DFT results

As$_{3}$Ba$_{2}$Cu$_{6}$ (P$\bar{6}$2m) by DFT (r2SCAN) => real part of the dielectric function at 633 nm 7.9, imaginary dielectric function ε$_{2}$(633 nm) 15
Mg4Zr3 (I4/mmm) by DFT (r2SCAN) => Mg–Mg nearest-neighbor distance 3.13 Å, NN Mg–Zr separation 3.16 Å, Zr–Zr nearest-neighbor distance 3.16 Å
Ag$_{5}$AsSe$_{4}$ (P1) by r²SCAN+rVV10 shifted to the HSE06 gap => calculated absorption edge offset above E$_{g}$ 0.43 eV, direct absorption onset at α = 10 μm⁻¹ 2.22 eV, α at 589 nm (direct transitions only) 3.8 per μm, theoretical maximum power conversion efficiency of a 0.5 μm thick solar cell from direct absorption 21.7 %
Au$_{3}$SnSr$_{2}$Zn$_{4}$ (P$\bar{4}$m2) by DFT (r2SCAN) => mean Bader charge on strontium atoms 1.44 e, mean Bader charge on gold atoms -1.11 e, mean Bader charge on zinc atoms 0.15 e, mean Bader charge on tin atoms -0.14 e
CuNiRh (P3m1) by DFT (r2SCAN) => NN Ni–Cu separation 2.50 Å, NN Ni–Rh separation 2.54 Å
BiNbO4 (C2/c) by DFT (r2SCAN) => m$_{e}$* (11° from [100]) 1.2 mₑ, effective electron mass at 11° to the ab-plane normal 1.4 mₑ, m$_{e}$* along b 2.5 mₑ
CaNb$_{6}$Sn$_{6}$ (P6/mmm) by DFT (r2SCAN) => ε$_{2}$^inter(0.5 eV) 55, ε$_{2}$^inter(0.75 eV) 57, ε$_{2}$^inter(1 eV) 38, ε$_{2}$^inter(1.25 eV) 24, ε$_{2}$^inter(1.5 eV) 24, ε$_{2}$^inter(2 eV) 19
HfIr$_{6}$Mo (P4/mmm) by DFT (r2SCAN) => calculated band-gap energy 0.00 eV
Ba2Ga3Ge (Fmmm) by DFT (r2SCAN) => barium 5p occupation number per atom 6.0, Ba 5p-band center vs. E$_{F}$ (occupied states) -13.72 eV, gallium 4s occupation number per atom 1.2, Ga 4s-band center vs. E$_{F}$ (occupied states) -6.49 eV, gallium 4p occupation number per atom 2.6, Ga 4p-band center vs. E$_{F}$ (occupied states) -2.37 eV
Ga$_{8}$Mg$_{2}$Zn (P4/mmm) by DFT (r2SCAN) => volume per atom 17.9 Å³/atom
ZrCuZn2 (Cmcm) by DFT (r2SCAN) => K$_{0}$ 126 GPa
Cl$_{6}$ScTlV (P$\bar{3}$1c) by r²SCAN+U+rVV10 => electron effective mass 5.90 mₑ
CaFeO$_{4}$Sr (I4mm) by r²SCAN+U => hyperbolic spectral bandwidth Δ(ħω) 0.95 eV, average interband ε₂ between 800 and 2500 nm 1.8
Sc$_{5}$Se$_{7}$ (C2/m) by DFT (r2SCAN) (remark: metallic, and in good metals electrons carry most of the heat) => electronic thermal conductivity LσT at 300 K (Wiedemann–Franz) 7.2 W/(m K), K/G 1.93, speed of sound (longitudinal) 5.10 km s⁻¹, v$_{t}$ 2.82 km s⁻¹, v$_{m}$ 3.14 km s⁻¹, Debye temp. 333 K, minimum phonon thermal conductivity 0.76 W/(m K)
Al$_{2}$Au$_{4}$ScTi (P4/mmm) by DFT (r2SCAN) => NN Au–Al separation 2.77 Å, NN Ti–Au separation 2.77 Å, NN Sc–Au separation 2.84 Å
Ca4Zn3Ge (R-3m) by DFT (r2SCAN) => optical absorption per unit volume of a small spherical particle in water between 400 and 700 nm 27 μm²/μm³, optical absorption per unit volume of a small spherical particle in water between 700 and 1350 nm 7.7 μm²/μm³
CaCu3Cr2Sb2O12 (Pn-3) by r²SCAN+U => band-gap shift per unit pressure 2.4 meV/GPa, calculated V(dE_g/dV) -0.51 eV, calculated a$_{V}$ (lowest direct gap) -0.68 eV, log-log slope of magnetic moment versus volume 0.29, bulk modulus 210 GPa
Li2SeO4 (R-3) by r²SCAN shifted to the HSE06 gap => refractive index for 589 nm light polarised normal to the c axis 1.61, refractive index along the c axis at 589 nm 1.62
AgCl$_{6}$MoNa (P$\bar{3}$1c) by r²SCAN+U => ΔE$_{f}$ -1.19 eV per atom
YPt2In (Amm2) by DFT (r2SCAN) => Y 4d projected DOS at the Fermi level (states/eV per Y atom) 0.29, Pt 5d projected DOS at the Fermi level (states/eV per Pt atom) 0.15, In 5s projected DOS at the Fermi level (states/eV per In atom) 0.063, In 5p projected DOS at the Fermi level (states/eV per In atom) 0.26
AlRu$_{2}$Ta (P4/mmm), 99Ru Mössbauer spectroscopy by DFT (r2SCAN) => δ$_{IS}$ (Ru, rel. to Ru metal) -0.24 mm/s, signed quadrupole coupling constant (QCC) of Ru -0.27 mm/s, main component V$_{zz}$ of the EFG tensor at Ru -3.43 ×10²¹ V/m², Ru quadrupolar asymmetry parameter η$_{Q}$ 0.03
KSbSe$_{2}$ (P$\bar{1}$), 121Sb Mössbauer spectroscopy by r²SCAN+rVV10 => average Mössbauer isomer shift (IS) referenced to InSb -4.23 mm/s
Ba3AgBi2O9 (P-3m1) by DFT (r2SCAN) => bismuth 6p occupation number per atom 1.1, Bi 6p-band center vs. E$_{F}$ (occupied states) -4.87 eV, oxygen 2p occupation number per atom 5.1, O 2p-band center vs. E$_{F}$ (occupied states) -2.64 eV
Gd2RuPt (P4/mmm) by DFT (r2SCAN) => magnitude of the spin contribution to the gadolinium magnetic moment in the presence of SOC 7.07 Bohr magnetons, magnitude of the spin contribution to the ruthenium magnetic moment in the presence of SOC 0.53 Bohr magnetons, total spin moment M$_{spin}$ with spin–orbit coupling (SOC) 13.97 μB per formula unit